DFT results

Formula & Symmetry & Functional & Result & experiment \\
\hline
CdAt2 & #166 & r2SCAN+rVV10 & density of states effective mass for electrons 0.44 m_0; electron effective density of states (Nc) at 300 K 7.3e+18 cm⁻³; energy separation between the two lowest conduction bands 2.26 eV; mh* 0.87 m_0; valence band DOS mass 5.6 m_0; effective valence band density of states (300 K) 3.3e+20 cm⁻³ & - \\
Ta2NbPd8 & #12 & r2SCAN & reflectance at a wavelength of 450 nm 53 %; reflectance at a wavelength of 550 nm 55 %; reflectance at a wavelength of 633 nm 54 %; reflectance at a wavelength of 650 nm 54 % & - \\
Ca2MgPt2Ge3 & #8 & r2SCAN & Drude plasma frequency 3.77 eV; vF,rms 5.71 ×10⁵ m/s; ρ0λ product 21.2 ×10⁻¹⁶ Ω m²; plasma frequency along the direction where it is lowest 2.85 eV; plasma frequency along the direction where it is highest 4.76 eV; ρ0λ along the best axis 13.5 ×10⁻¹⁶ Ω m² & - \\
YbOsF6 & #225 & r2SCAN & average QTAIM charge of Yb 2.14 e; average QTAIM charge of Os 2.14 e; average QTAIM charge of F -0.71 e & - \\
Mg2Pd5Sn & #55 & r2SCAN & volume per atom 16 Å³/atom & - \\
La3YNi8 & #160 & r2SCAN & volume per atom 16 Å³/atom & - \\
YCo9Si2 & #141 & r2SCAN & magnetic moment on the yttrium atom -0.20 μB; magnetic moment on the silicon atom -0.08 μB & - \\
Y2Zn3Si & #26 & r2SCAN & hyperbolic window width 0.00 eV; mean interband ε″ (800–2500 nm) 37 & - \\
LaNiPdAl & #160 & r2SCAN & La 5d PDOS at EF (states/eV/La atom) 0.65; La 4f PDOS at EF (states/eV/La atom) 0.092; Ni 3d PDOS at EF (states/eV/Ni atom) 0.40; Pd 4d PDOS at EF (states/eV/Pd atom) 0.15; Al 3p PDOS at EF (states/eV/Al atom) 0.64 & - \\
TiMn3 & C2/m & r2SCAN & N(EF) 0.60 per eV per atom & - \\
RbAlTiO4 & #33 & r2SCAN shifted to the HSE06 gap & optical absorption edge at 1 μm⁻¹ (direct transitions only) 6.23 eV; calculated energy difference ΔE (absorption onset minus band gap) 0.09 eV; optical absorption edge at 10 μm⁻¹ (direct transitions only) 6.31 eV; absorption coefficient at 589 nm from direct transitions 0.00 per μm; theoretical maximum power conversion efficiency of a 0.5 μm thick solar cell from direct absorption 0.0 % & - \\
Li4Cu3CrO8 & #166 & r2SCAN shifted to the HSE06 gap & long-wavelength limit of the optical refractive index n∞ 2.69; ion-clamped dielectric constant 7.23; 589 nm refractive index 3.59; optical anisotropy Δn in the long-wavelength limit 0.539; birefringence at a wavelength of 589 nm 1.647; optical absorption edge at 1 μm⁻¹ (direct transitions only) 1.63 eV & - \\
Hf3Zn2Ga4 & #12 & r2SCAN & ρλ along the worst axis 40.7 ×10⁻¹⁶ Ω m² & - \\
V4SiTe4S4 & #216 & r2SCAN & electric field gradient Vzz at Te 41.5 ×10²¹ V/m²; ηQ(Te) 0.02; electric field gradient Vzz at S -3.38 ×10²¹ V/m²; ηQ(S) 0.15; S NQCC (absolute value) 5.68 MHz; highest S NQR frequency 2.85 MHz & - \\
Tl2InVF6 & #2 & HSE06 & calculated band-gap energy 3.3 eV & - \\
MgAg2Ga & #194 & r2SCAN & electric field gradient Vzz at Ga 11.4 ×10²¹ V/m²; ηQ(Ga) 0.00; Ga NQCC (absolute value) 47.0 MHz; highest Ga NQR frequency 23.5 MHz & - \\
C11H15N3O5 & P-1 & r2SCAN+rVV10 & energy above the ground-state hull 186 meV atom⁻¹; atomization energy per atom 4.75 eV atom⁻¹; volumetric mass density 1.52 g/cm3 & - \\
MgCrO4·5H2O & #2 & r2SCAN+rVV10 shifted to the HSE06 gap & long-wavelength limit of the optical refractive index n∞ 1.71; ion-clamped dielectric constant 2.92; 589 nm refractive index 1.75; optical anisotropy Δn in the long-wavelength limit 0.023; birefringence at a wavelength of 589 nm 0.025; V-number 23 & - \\
Ta2VF12 & P-1 & r2SCAN+U+rVV10 & C44 19.8 GPa; C55 22.0 GPa; C66 14.6 GPa; C14 -5.0 GPa; C15 -2.5 GPa; C16 1.3 GPa & - \\
CaLa2S4 & #62 & HSE06 & calculated minimum direct band gap 2.62 eV; calculated band gap in the presence of spin-orbit coupling 2.61 eV & CaLa2S4 (Th3P4 type, I-43d): band gap 2.7 eV (powder) \\
Ca5PaN5 & #12 & r2SCAN & calculated band-gap energy 0.2 eV & - \\
Hf5Si3N & #193 & r2SCAN & unscreened plasma energy of the conduction electrons 2.85 eV; smallest principal Drude plasma energy ħω_p 2.40 eV; lowest volume plasmon energy Ep 19.25 eV; solar absorptance at zero transmittance 49 %; luminous transmittance T_lum for a 10 nm thin film 25 %; hyperbolic window width 0.00 eV & - \\
TiZn2Ga & P4/mmm & r2SCAN & imaginary part of the interband dielectric function at 0.5 eV 21; imaginary part of the interband dielectric function at 0.75 eV 21; imaginary part of the interband dielectric function at 1 eV 21; imaginary part of the interband dielectric function at 1.25 eV 17; imaginary part of the interband dielectric function at 1.5 eV 16; imaginary part of the interband dielectric function at 2 eV 18 & - \\
Rb2CrCl5 & #123 & r2SCAN+U+rVV10 & electron band mass 0.95 m_0 & - \\
Dy2O2(SO4) & C2/c & r2SCAN & electron band mass 1.10 m_0 & - \\
K5OBr2Cl & #71 & r2SCAN+rVV10 & splitting of the top two valence bands 0.48 eV & - \\
ScPd5In4 & #123 & r2SCAN & 3d orbital population per Sc atom (occupied states) 1.7; occupied Sc 3d band center relative to the Fermi level -2.52 eV; 4d orbital population per Pd atom (occupied states) 9.4; occupied Pd 4d band center relative to the Fermi level -3.37 eV; 5s orbital population per In atom (occupied states) 1.0; occupied In 5s band center relative to the Fermi level -6.61 eV & - \\
Cu3SeI & #1 & r2SCAN+rVV10 shifted to the HSE06 gap & calculated energy difference ΔE (absorption onset minus band gap) 0.03 eV; optical absorption edge at 10 μm⁻¹ (direct transitions only) 2.93 eV; absorption coefficient at 589 nm from direct transitions 4.4 per μm; theoretical maximum power conversion efficiency of a 0.5 μm thick solar cell from direct absorption 30.7 % & - \\
Ca2Cu5Zn5 & #47 & r2SCAN & lightness (L*) 89; a* 0.00; yellowness (b*) 16; chroma C* 16 & - \\
C20H12Cd3N2O12 & #2 & r2SCAN+rVV10 shifted to the HSE06 gap & optical absorption edge at 1 μm⁻¹ (direct transitions only) 3.74 eV; calculated energy difference ΔE (absorption onset minus band gap) 0.08 eV; optical absorption edge at 10 μm⁻¹ (direct transitions only) 3.88 eV; absorption coefficient at 589 nm from direct transitions 0.00 per μm; theoretical maximum power conversion efficiency of a 0.5 μm thick solar cell from direct absorption 0.4 % & - \\
Y4PdS2 & #63 & r2SCAN & N(EF) 0.50 per eV per atom & - \\
Y8SnBi5 & #82 & r2SCAN+rVV10 & Drude plasma frequency 1.61 eV; vF,rms 2.58 ×10⁵ m/s; ρ0λ product 52.3 ×10⁻¹⁶ Ω m²; plasma frequency along the direction where it is lowest 1.56 eV; plasma frequency along the direction where it is highest 1.64 eV; ρ0λ along the best axis 50.6 ×10⁻¹⁶ Ω m² & - \\